reaction Rh(C2H4)2(acac)* → Rh(CH3C(O)CHC(CH2)O)(C2H4)2* + H* on Rh(111) precovered with 10.2 H per nm², 1.57 nm² cell, acac: acetylacetonate by harmonic transition-state theory on optB88-vdW//rev-vdW-DF2 (remark: the same calculation in rev-vdW-DF2 missed its lab check on clean surfaces' barriers; may be too fast, as any rise to the separated fragments isn't counted) => 200 °C forward rate constant, log10(k/s⁻¹) 8.0, 300 °C forward rate constant, log10(k/s⁻¹) 8.9, 400 °C forward rate constant, log10(k/s⁻¹) 9.6
SiF_ads → F_ads + Si_ads on the (100) surface of iridium by harmonic transition-state theory on optB88-vdW//rev-vdW-DF2 (remark: the same calculation in rev-vdW-DF2 missed its lab check on barriers) => 200 °C forward rate constant, log10(k/s⁻¹) -11.2, 300 °C forward rate constant, log10(k/s⁻¹) -7.0, 400 °C forward rate constant, log10(k/s⁻¹) -4.0, common logarithm of the rate constant of the back reaction in s⁻¹ per site, at 300 °C and unit coverages 7.7
Me-amd loss from adsorbed Al(Me-amd)(CH$_{3}$) on Al-terminated NiAl(100), giving adsorbed Al(CH$_{3}$) and adsorbed Me-amd, Me-amd: N,N'-dimethylacetamidinate by harmonic transition-state theory on rev-vdW-DF2 (remark: this method missed its lab check on barriers) => 200 °C forward rate constant, log10(k/s⁻¹) 5.7, 300 °C forward rate constant, log10(k/s⁻¹) 7.1, 400 °C forward rate constant, log10(k/s⁻¹) 8.1, common logarithm of the rate constant of the back reaction in s⁻¹ per site, at 300 °C and unit coverages 4.3
RuOF$_{4}$* → RuOF$_{3}$* + F* on Ru(0001) precovered with 7.9 NH/nm², 1.02 nm² surface supercell by harmonic transition-state theory on r²SCAN+rVV10//rev-vdW-DF2 (remark: the same calculation in rev-vdW-DF2 missed its lab check on clean surfaces' barriers; the layer rearranges into a higher form than its reference, and a lower one may exist; the barrier may be too high, as the path starts above the reactants' lowest state; may be too fast, as any rise to the separated fragments isn't counted) => 200 °C forward rate constant, log10(k/s⁻¹) 3.3, 300 °C forward rate constant, log10(k/s⁻¹) 5.1, 400 °C forward rate constant, log10(k/s⁻¹) 6.3
SiH$_{3}$N(CH$_{3}$)$_{2}$* → SiH$_{2}$N(CH$_{3}$)$_{2}$* + H* on a RuSi(110) slab (CsCl type, Ru/Si-terminated) with a preadsorbed Cl coverage of 7.2 nm⁻², 0.97 nm² surface supercell by harmonic transition-state theory on rev-vdW-DF2 (remark: this method missed its lab check on clean surfaces' barriers; the surface itself rearranges; the layer rearranges into a higher form than its reference, and a lower one may exist; the barrier may be too high, as the path starts above the reactants' lowest state; may be too fast, as any rise to the separated fragments isn't counted) => 200 °C forward rate constant, log10(k/s⁻¹) 8.0, 300 °C forward rate constant, log10(k/s⁻¹) 8.9, 400 °C forward rate constant, log10(k/s⁻¹) 9.6
loss of one H atom from adsorbed NH$_{2}$ to the surface, forming NH* and H*, on Si-terminated Mo$_{5}$Si$_{3}$(110) by harmonic transition-state theory on rev-vdW-DF2 (remark: this method missed its lab check on barriers) => 200 °C forward rate constant, log10(k/s⁻¹) 0.6, 300 °C forward rate constant, log10(k/s⁻¹) 2.7, 400 °C forward rate constant, log10(k/s⁻¹) 4.3, common logarithm of the rate constant of the back reaction in s⁻¹ per site, at 300 °C and unit coverages -0.1
reaction Ru(chd)(CO)3* → Ru(cyclo[CH2CHCHCHCHCH])(CO)3* + H* on Al/Ru-terminated RuAl(110), chd: 1,3-cyclohexadiene by harmonic transition-state theory on optB88-vdW//rev-vdW-DF2 (remark: the same calculation in rev-vdW-DF2 missed its lab check on barriers; the barrier may be far too high, as the path may not begin at the reactant's lowest pose) => 200 °C forward rate constant, log10(k/s⁻¹) -1.9, 300 °C forward rate constant, log10(k/s⁻¹) 1.0, 400 °C forward rate constant, log10(k/s⁻¹) 3.1, log10 of the reaction probability per incident gas molecule at 300 °C 0.0
the reaction Al(dmap)I* → AlI* + dmap* on Al/Cu-terminated η2-CuAl(001) (axes b < c < a), dmap: 1-dimethylamino-2-propoxide by harmonic transition-state theory on optB88-vdW//rev-vdW-DF2 (remark: the same calculation in rev-vdW-DF2 missed its lab check on barriers; DFT didn't follow the whole path) => 200 °C forward rate constant, log10(k/s⁻¹) 2.0, 300 °C forward rate constant, log10(k/s⁻¹) 3.9, 400 °C forward rate constant, log10(k/s⁻¹) 5.2, common logarithm of the rate constant of the back reaction in s⁻¹ per site, at 300 °C and unit coverages 7.5
SiH$_{3}$CH$_{3}$(ads) → SiH$_{2}$CH$_{3}$(ads) + H(ads) on MoSi$_{2}$(112) (tetragonal, Si termination, Br precoverage 6.5 nm⁻²), 1.24 nm² surface supercell by harmonic transition-state theory on optB88-vdW//rev-vdW-DF2 (remark: the same calculation in rev-vdW-DF2 missed its lab check on clean surfaces' barriers; the surface itself rearranges; the layer has a lower arrangement that the search missed; the layer rearranges into a higher form than its reference, and a lower one may exist) => 200 °C forward rate constant, log10(k/s⁻¹) -2.3, 300 °C forward rate constant, log10(k/s⁻¹) 0.1, 400 °C forward rate constant, log10(k/s⁻¹) 1.7
reaction Ni(EtCp)2* + H* → Ni(EtCp)* + EtCpH* on Ni/Si-terminated NiSi(111) precovered with 2.6 H per nm², 1.54 nm² cell, EtCpH: 1-ethylcyclopentadiene by harmonic transition-state theory on RPBE//rev-vdW-DF2 (remark: the layer rearranges into a higher form than its reference, and a lower one may exist; the barrier may be too low, as DFT didn't follow the whole path; DFT didn't follow the whole path; the saddle is mainly another motion than the bond's breaking; may be too fast, as any rise to the separated fragments isn't counted) => common logarithm of the rate constant of the forward reaction in s⁻¹ per site, at 200 °C and unit coverages 1.1, common logarithm of the rate constant of the forward reaction in s⁻¹ per site, at 300 °C and unit coverages 3.2, common logarithm of the rate constant of the forward reaction in s⁻¹ per site, at 400 °C and unit coverages 4.7
the reaction CH3OH* → CH3* + OH* on Mo(321) precovered with 9.0 CO per nm², 1.11 nm² cell by harmonic transition-state theory on RPBE//rev-vdW-DF2 (remark: the layer has a lower arrangement that the search missed; the search may have missed a lower arrangement of the layer; the barrier may be too low, as DFT didn't follow the whole path) => 200 °C forward rate constant, log10(k/s⁻¹) -1.2, 300 °C forward rate constant, log10(k/s⁻¹) 1.4, 400 °C forward rate constant, log10(k/s⁻¹) 3.3, decadic logarithm of the reactive sticking coefficient at 300 °C in the absence of blocking by the layer -13.8
the reaction NiCp(NO)* + H* → Ni(NO)* + CpH* on Si-terminated NiSi2(111) precovered with 7.8 H per nm², 1.15 nm² cell by harmonic transition-state theory on RPBE//rev-vdW-DF2 (remark: the layer rearranges into a higher form than its reference, and a lower one may exist; the surface itself rearranges; DFT didn't follow the whole path; may be too fast, as any rise to the separated fragments isn't counted) => common logarithm of the rate constant of the forward reaction in s⁻¹ per site, at 200 °C and unit coverages 2.5, common logarithm of the rate constant of the forward reaction in s⁻¹ per site, at 300 °C and unit coverages 4.3, common logarithm of the rate constant of the forward reaction in s⁻¹ per site, at 400 °C and unit coverages 5.5
step ZrBr4* + AlCl3* → AlBrCl3* + ZrBr3* on ZrAl3(110) (D0_23 structure, Al-terminated) by harmonic transition-state theory on rev-vdW-DF2 (remark: this method missed its lab check on barriers; a lower path, on which other bonds change too, may exist; a reactant or product has no intact minimum) => common logarithm of the rate constant of the forward reaction in s⁻¹ per site, at 200 °C and unit coverages -11.1, common logarithm of the rate constant of the forward reaction in s⁻¹ per site, at 300 °C and unit coverages -6.9, common logarithm of the rate constant of the forward reaction in s⁻¹ per site, at 400 °C and unit coverages -4.0
reaction Cu(P(CH3)3)(acac)* → Cu(P(CH3)3)* + acac* on Al-terminated θ-CuAl2(001) precovered with 5.5 CH3 per nm², 1.83 nm² cell, acac: acetylacetonate by harmonic transition-state theory on RPBE//rev-vdW-DF2 (remark: the surface itself rearranges; the layer rearranges into a higher form than its reference, and a lower one may exist; it may split as it lands; only an estimate, as no saddle converged; may be too fast, as any rise to the separated fragments isn't counted; the reactant is unbound in this method, so this means little) => 200 °C forward rate constant, log10(k/s⁻¹) 11.3, 300 °C forward rate constant, log10(k/s⁻¹) 11.6, 400 °C forward rate constant, log10(k/s⁻¹) 11.8
the reaction Ni(iPr-amd)2* → Ni(iPr-amd)* + iPr-amd* on Al-terminated Ni2Al3(10-11), iPr-amd: N,N'-diisopropylacetamidinate by harmonic transition-state theory on rev-vdW-DF2 (remark: this method missed its lab check on barriers) => 200 °C forward rate constant, log10(k/s⁻¹) 7.5, 300 °C forward rate constant, log10(k/s⁻¹) 8.5, 400 °C forward rate constant, log10(k/s⁻¹) 9.3, common logarithm of the rate constant of the back reaction in s⁻¹ per site, at 300 °C and unit coverages -4.5, log10 of the reaction probability per incident gas molecule at 300 °C 0.0
dissociation of adsorbed MoCl$_{4}$ into adsorbed MoCl$_{3}$ and adsorbed Cl on the Si-terminated (110) surface of Mo$_{3}$Si precovered with 7.4 Cl per nm², 1.35 nm² surface supercell by harmonic transition-state theory on RPBE//rev-vdW-DF2 (remark: the layer rearranges into a higher form than its reference, and a lower one may exist; may be too fast, as any rise to the separated fragments isn't counted; the reactant is unbound in this method, so this means little) => 200 °C forward rate constant, log10(k/s⁻¹) 8.9, 300 °C forward rate constant, log10(k/s⁻¹) 9.5, 400 °C forward rate constant, log10(k/s⁻¹) 9.9
the reaction SiH2Cl2* → SiHCl2* + H* on Si-terminated C54-TiSi2(111) precovered with 4.4 CH3CH(CH3)O per nm², 1.36 nm² cell by harmonic transition-state theory on r²SCAN+rVV10//rev-vdW-DF2 (remark: the same calculation in rev-vdW-DF2 missed its lab check on clean surfaces' barriers; the surface itself rearranges; the layer rearranges into a lower form than its reference; an adsorbed state may be short-lived; the layer has a lower arrangement that the search missed; counts from the reactant's rearranged layer; the top may be too high, as its layer is in a higher form than the reactant's; the search may have missed a lower arrangement of the layer; getting through the layer probably has a higher barrier) => 200 °C forward rate constant, log10(k/s⁻¹) -0.4, 300 °C forward rate constant, log10(k/s⁻¹) 1.6, 400 °C forward rate constant, log10(k/s⁻¹) 3.0